First-principles data

Formula	Symmetry	System	Method	Remark	Equilibrium activation energy of diffusion by Hf vacancies, from its most stable site (Hf-rich) [eV]	Equilibrium activation energy of diffusion by Hf vacancies, from its most stable site (C-rich) [eV]
HfC	Fm-3m	dissolved Li, rich limits set by the pure elements or spontaneous vacancies, ignoring other compounds	PBEsol on r2SCAN geometries	the same calculation in r2SCAN missed its lab check	12.27	9.84